Task: estimate the r2SCAN result for Ca₁₃Hg₂ (space group #2).
Answer: enthalpy of formation -0.14 eV/atom

Task: estimate the HSE06+D3 result for Pb₃(BO₃)₂ (space group #12).
Answer: cell volume per atom 14.8 Å^3/atom

Q: What does r2SCAN give for Fe₇Ge₃ (space group #12)?
A: The D_calc is 8.05 g/cc, the signed distance to the hull of all other phases (positive above) is 61 meV per atom, the crystal binding energy relative to isolated atoms is 4.44 eV/atom and the N(E_F) is 0.51 per eV per atom.

Task: estimate the HSE06 result for YSb15O24 (space group Pm).
Answer: calculated E_g^dir 3.48 eV

Task: estimate the r2SCAN+rVV10 result for CuC₆N₄H₆ (space group #14).
Answer: enthalpy of formation 0.04 eV/atom

Task: estimate the r2SCAN result for CdI2-type RhTe₂.
Answer: G 17 GPa and elastic modulus (E) 47 GPa

Q: What does an optimally tuned hybrid (PBE-based) give for Ag₂BeSiS₄ (space group #82)?
A: The tuned fraction of short-range exact exchange is 29.7 % and the Wannier function spread (tuning orbital) is 2.05 Å².

Task: estimate the PBEsol result for WB₄ (space group #194) (face: (1 0 0), rich: B).
Answer: surface formation energy of the most stable termination of the (100) facet at the upper limit of the boron chemical potential 3.07 J/m^2 and Φ of the (100) surface (lowest-energy termination, B-rich limit) 5.26 eV